r²SCAN+rVV10 predicts that K2ZrF6 [C2/c] has a bulk modulus of 51 GPa.
r²SCAN+rVV10 predicts that Rb2GeF6 [P-3m1] has a bulk modulus of 36 GPa.